Within DFT (r2SCAN), F₆PbPt [R3̄m] is found to have a linear pressure coefficient of E_g of -11.5 meV/GPa, a calculated ∂E_g/∂(ln V) of 0.77 eV, a calculated V(∂E_g^dir/∂V) of -1.18 eV and a B of 66.9 GPa. P2TeSe6 [R3] was studied in r²SCAN+rVV10, where its linear pressure coefficient of E_g equals -49.4 meV/GPa, its calculated ∂E_g/∂(ln V) equals 0.89 eV, its calculated V(∂E_g^dir/∂V) equals 1.26 eV and its B equals 18.1 GPa.